First-principles data

Task: estimate the r2SCAN meta-GGA result for orthorhombic Sc2Co2Al in Immm, #71.
Answer: lowest zone-center optical phonon frequency (negative if imaginary) 138.8 cm^-1

Q: What does WC give for orthorhombic tantalum monoboride in Cmcm, #63 (-0.8% biaxial strain parallel to (001))?
A: The density of states within about 0.2 eV of the Fermi energy is 0.206 states/eV per atom and the average electron speed at the Fermi level is 6.587 10⁵ m/s.